Calculated properties

| compound | symmetry | theory | E_f [eV/atom] |
|---|---|---|---|
| triclinic calcium arsenate fluoride apatite | - | r2SCAN | -2.65 |
| HfAl5 | Cmmm | r2SCAN | -0.22 |
| LiMgSBr | P4/nmm | r2SCAN | -1.68 |
| C14 VBe2 | P63/mmc | r2SCAN | -0.25 |
| LiSnO(OH) | Pmn21 | optB86b-vdW | -1.49 |
| TiNb2MoN4 | R3m | r2SCAN | -1.20 |
| Ir3Sn7 | Im-3m | r2SCAN+rVV10 | -0.28 |
| CaGeI4 | Pmma | optB86b-vdW | -0.96 |
| YAs2O4Cl | Amm2 | r2SCAN+rVV10 | -2.10 |
| KCuMnSe2 | I-4m2 | r2SCAN+rVV10 | -0.94 |
| Ni3GaSnS2 | R-3m | r2SCAN | -0.40 |
| Li4MgP2 | R-3m | HSE06 | -0.75 |